First-principles data

ordered Rb<sub>0.25</sub>K<sub>0.75</sub>CO in Amm2, orthorhombic by WC (remark: doubtful: it includes the strain energy of another functional's geometry) → ΔH$_{mix}$ relative to KCO (I4/mmm) and RbCO (I4/mmm) 5.041 meV per atom
Rb$_3$KC$_4$O$_4$ in Amm2, orthorhombic by HSE12 (remark: doubtful: it includes the strain energy of another functional's geometry) → ΔH$_{mix}$ relative to KCO (I4/mmm) and RbCO (I4/mmm) 4.267 meV per atom